ZrSe2 monolayer on a polar CuBiP2Se6 monolayer, √3×√3 on 1×1 coincidence cells with 30° rotation, polar layer strained, dipole flipped from away from ZrSe2 to toward it / optB86b-vdW (remark: not checked against measurements) / change in the vacuum-to-vacuum electrostatic potential difference, Δ(φ_above − φ_below) 0.624 V / change in conduction band offset (ZrSe2 CBM minus polar-layer CBM) -0.328 eV / change in the mean on-site electrostatic potential of ZrSe2 referenced to that of the polar layer 0.314 V